At the ωB97M-V//ωB97X-D3(BJ) level, the gas-phase dissociative electron attachment e⁻ + SiH3(CH2SiMe3) → SiH3 + CH2SiMe3⁻ (remark: not checked against measurements) shows a thermochemical reaction threshold ΔE(0 K) of 2.94 eV. According to B2GP-PLYP-D3(BJ)//ωB97X-D3(BJ), the EI fragmentation TiBr + e⁻ → Br⁺ + Ti + 2e⁻ in the gas phase (remark: not checked against measurements; includes a large, rough spin-orbit shift; a ground state's spin is unsure) has a thermochemical reaction threshold ΔE(0 K) of 15.33 eV.